When the reaction Ru(PhEt)(chd)* → Ru(chd)* + PhEt* on Ru(0001) precovered with 10.1 H per nm² (1.59 nm² cell, PhEt: ethylbenzene, chd: 1,3-cyclohexadiene) is calculated with harmonic transition-state theory on r2SCAN+rVV10//rev-vdW-DF2 (remark: the same calculation in rev-vdW-DF2 missed its lab check on clean surfaces' barriers; the search may have missed a lower arrangement of the layer; the path may rise further; any barrier to entering the layer is left out; only an estimate, as no saddle converged; may be too fast, as any rise to the separated fragments isn't counted), the log10 of the unblocked reaction probability per gas-surface encounter at 300 °C (no blocking by the layer) is -0.4.